Simulation summary

Crystal	Symmetry	System	Theory	Remark	Result
Rh3DyB2	No. 191	(0001) face, top layer a half-occupied layer of Rh, then DyB2	r2SCAN	-	work function 4.11 eV
L12 AlCu3	-	(1 1 1) face, top layer AlCu3, then AlCu3	r2SCAN	-	tensile surface stress averaged over directions 2.5 N/m
Cu2Mg2Sr3As4	No. 164	-	r2SCAN with HSE06 band edges	-	p type limit above valence band -1.20 eV; n type limit below conduction band 0.58 eV
zinc blende ZnS	-	interstitial Al (Al(i)) diffusion, +1 charge state	r2SCAN	-	migration barrier (in all three dimensions) 0.95 eV
In2Rh2Ca	No. 127	(1 1 0) face, top layer a half-occupied layer of Ca, then RhIn	r2SCAN	-	tensile surface stress averaged over directions 1.5 N/m
TmFe2Si2	I4/mmm	(001) surface, ending in Tm over Si and, on the other side, ending in Si over 2 Fe	r2SCAN	-	mean surface energy 2.06 J/m²; mean tensile surface stress averaged over directions 0.6 N/m
CuAu-I ordered InGaAs2	P-4m2	Sn on In's site next to a vacancy of In, an ordered alloy	HSE06	Sn_In–v_In can rearrange into a lower defect	transition level above valence band (0/-1) 0.19 eV; transition level below conduction band (0/-1) 0.44 eV; transition level above valence band (-1/-2) 0.45 eV; transition level below conduction band (-1/-2) 0.17 eV
La2Cu0.5Pd0.5O4	No. 139	disordered solid solution	r2SCAN	-	energy of formation -2.85 eV/atom